Simulation summary

| formula | symmetry | theory | mean ε2 of the transitions between bands from 800 to 2500 nm | mean absorption of a small sphere in water from 700 to 1350 nm [μm² per μm³] | mean absorption of a small sphere in water from 400 to 700 nm [μm² per μm³] |
|---|---|---|---|---|---|
| MnNi4Zn3 | I4/mmm | r2SCAN | 52.3 | 4.8 | 19.0 |
| Ti3Ge | I-4, tetragonal | r2SCAN | 38.3 | 4.9 | 14.8 |
| Fe7Co2 | P-3m1, trigonal | r2SCAN | 27.2 | 5.38 | 14.5 |
| Sc6FeSb2 | P-62m, hexagonal | r2SCAN | 29.1 | 6.3 | 16.7 |